[DFT (r2SCAN)] gallium mononitride (P6₃mc), periodically ordered alloy containing 1 Al_Ga per 6 Ga lattice sites, WZ structure, P31m Ga₅AlN₆ cell, charge state q = 0, tension ∥ [0001], other σij = 0: transverse strain perpendicular to the loading direction and to [21̄1̄0] at 1% tensile strain = -0.2 %, transverse strain perpendicular to the loading direction and to [21̄1̄0] at 2.5% tensile strain = -0.4 %, transverse strain perpendicular to the loading direction and to [21̄1̄0] at 5% tensile strain = -0.8 %, transverse strain perpendicular to the loading direction and to [21̄1̄0] at 7.5% tensile strain = -1.1 %, transverse strain perpendicular to the loading direction and to [21̄1̄0] at 10% tensile strain = -1.2 %, transverse strain perpendicular to the loading direction and to [21̄1̄0] at 12.5% tensile strain = -1.3 %
[DFT (r2SCAN)] gallium monoarsenide (F4̄3m), periodically ordered alloy containing 1 Al_Ga per 8 Ga lattice sites, F4̄3m Ga₇AlAs₈ cell, zero net charge, [111] tensile loading, transverse and shear stresses relaxed: transverse strain perpendicular to the loading direction and to [11̄0] at 15% tensile strain = -1.4 %, transverse strain perpendicular to the loading direction and to [11̄0] at 17.5% tensile strain = -1.4 %
[DFT (r2SCAN)] elemental tantalum (Im3̄m), uniaxial tension along [111] superimposed on a constant hydrostatic pressure of 4 GPa, other stress components relaxed, stress and strain relative to the hydrostatic state: transverse strain perpendicular to the loading direction and to [11̄0] at 1% tensile strain = -0.3 %, transverse strain perpendicular to the loading direction and to [11̄0] at 2.5% tensile strain = -0.8 %, transverse strain perpendicular to the loading direction and to [11̄0] at 5% tensile strain = -1.6 %, transverse strain perpendicular to the loading direction and to [11̄0] at 7.5% tensile strain = -2.4 %, transverse strain perpendicular to the loading direction and to [11̄0] at 8.8% tensile strain = -2.9 %
[DFT (r2SCAN)] titanium(III) nitride (Fm3̄m), [111] tensile deformation with full transverse and shear relaxation: lateral strain in the [11̄0] direction at 15% elongation = -2.7 %
[DFT (r2SCAN)] Al (Fm-3m), under a constant hydrostatic pressure of 8 GPa, in tension along [111], other stresses relaxed, stress and strain counted from the hydrostatic state: lateral strain in the [11̄0] direction at 15% elongation = -2.6 %, lateral strain in the [11̄0] direction at 17.5% elongation = -2.8 %
[DFT (r2SCAN)] AlN (P63mc), ordered alloy with As on 1 of 8 N sites, wurtzite structure, neutral Al8N7As cell of symmetry P3m1, in tension along [0001], other stresses relaxed: transverse strain perpendicular to the loading direction and to [21̄1̄0] at 11.2% tensile strain = -1.5 %, transverse strain perpendicular to the loading direction and to [21̄1̄0] at 11.9% tensile strain = -1.5 %
[DFT (r2SCAN)] CoSi2 (Fm-3m), fluorite-type structure, under a constant hydrostatic pressure of 8 GPa, in tension along [100], other stresses relaxed, stress and strain counted from the hydrostatic state (remark: run without spin, though a magnetic state lies lower at the highest stress; past the first instability in r2SCAN): transverse strain perpendicular to the loading direction and to [010] at 45% tensile strain = -9.8 %, transverse strain perpendicular to the loading direction and to [010] at 47.5% tensile strain = -10.0 %, transverse strain perpendicular to the loading direction and to [010] at 50% tensile strain = -10.2 %, transverse strain perpendicular to the loading direction and to [010] at 52.5% tensile strain = -10.4 %, transverse strain perpendicular to the loading direction and to [010] at 55% tensile strain = -10.6 %, transverse strain perpendicular to the loading direction and to [010] at 57.5% tensile strain = -10.8 %
[DFT (r2SCAN)] lithium metaniobate (R3c), LiNbO₃-type, uniaxial tension along [101̄1], other stress components relaxed (remark: the structure may change to another form before the highest stress; past the first instability in r2SCAN): transverse strain perpendicular to the loading direction and to [1̄21̄0] at 10% tensile strain = -1.8 %, transverse strain perpendicular to the loading direction and to [1̄21̄0] at 11.2% tensile strain = -1.7 %, transverse strain perpendicular to the loading direction and to [1̄21̄0] at 12.5% tensile strain = -1.5 %, transverse strain perpendicular to the loading direction and to [1̄21̄0] at 15% tensile strain = -1.6 %, transverse strain perpendicular to the loading direction and to [1̄21̄0] at 17.5% tensile strain = -1.7 %, transverse strain perpendicular to the loading direction and to [1̄21̄0] at 20% tensile strain = -2.1 %